First-principles data

We ran RPA@r2SCAN on cubic WMoNiAl in F-43m (remark: doubtful: a missing or small moment may come from starting with too little spin, or none) and found that its enthalpy of formation is 0.0 eV/atom. We ran r2SCAN+D3(BJ) on KHIBr in P63mc and found that its volume is 40 Å3/atom. We ran HSE on hexagonal PtZn3 in P-6m2 (remark: doubtful: it includes the strain energy of another functional's geometry) and found that its enthalpy of formation is -0.3 eV/atom. When rhombohedral InAl4P5 in R3m (external pressure of 4.5 GPa) is calculated with PET-OMAD-S (machine-learned potential) (remark: without LO-TO splitting), the top zone-centre optical mode is 488 cm^-1. When tetragonal PbBe4SSe4 in I-4m2 is calculated with DFT-LDA, the theoretical E_gap is 0.4 eV. When tetragonal Sr2Ca2SbBiO in I4mm (uniaxial strain ∥ [001]: -2%) is calculated with GGA-PBEsol (remark: doubtful), the static dielectric constant ε_0 is 20. We ran MS1 on tetragonal TaRhCu2 in I-4m2 and found that its density of electronic states g(E) within roughly 0.2 eV on either side of the Fermi level is 0.526 states/eV per atom and its average Fermi velocity is 2.190 10⁵ m/s. We ran r2SCAN+D3(BJ) on Ca2SrTi2O7 in I4/mmm (on the lattice of Ca2SrHf2O7) and found that its theoretical minimum direct band gap is 2.404 eV.